r2SCAN+rVV10 gives a C atom (in CO; bonded to O, and to 2 Pt of the surface) of the adsorbed product of the step CoCp(CO)2 → Co(C5H5)(CO)* + CO* on bare Pt(111) (coverage 0.94 per nm²) (remark: not fully relaxed in its magnetic state; the product may have lower forms) a bonded C–O distance of 1.17 Å, a shortest adsorbate–surface C–Pt distance of 1.97 Å, a longest C–Pt(surf) bond length of 2.02 Å and a height relative to the topmost heavy atom of the surface before adsorption of 1.6 Å.

r2SCAN+rVV10 predicts that a C atom (in C5HF6O2; bonded to O and 2 C, and to O of the surface) of reacted hexafluoroacetylacetone (enol) (split into C5HF6O2 (on Hf and O) and H (on O)) on clean (001)-oriented monoclinic HfO2 surface (coverage 0.95 × 10¹⁴ cm⁻²) (remark: the surface is metastable, as it has a lower form; other products may be lower) has a bonded C–O distance of 1.42 Å, a C-C bond length (min) of 1.51 Å, a maximum bond distance r_max(C–C) of 1.56 Å, a C–O(surf) bond length of 1.38 Å and a height relative to the topmost heavy atom of the surface before adsorption of 1.1 Å.

r2SCAN+rVV10 gives a C atom (in C5H7O2; bonded to O and 2 C; one of 2 alike) of reacted acetylacetone (enol) (split into C5H7O2 (on Y) and H (on O)) on surface-hydroxylated bixbyite-structured Y2O3(111) bearing 3.1 bridge-bonded OH per nm² (coverage 0.52 × 10¹⁴ cm⁻²) (remark: other products may be lower) a bonded C–O distance of 1.27 Å, a C-C bond length (min) of 1.40 Å, a maximum bond distance r_max(C–C) of 1.51 Å and a height relative to the topmost heavy atom of the surface before adsorption of 1.4 Å.

HSE06 at r2SCAN's lattice predicts that C on O's site next to Sr on Zr's site in monoclinic ZrO2 (P21/c) (charge -2, at a 4-fold site of O, C1 symmetry) (remark: the structure may be metastable in r2SCAN) has a C-O bond distance at the defect site of 1.530 Å.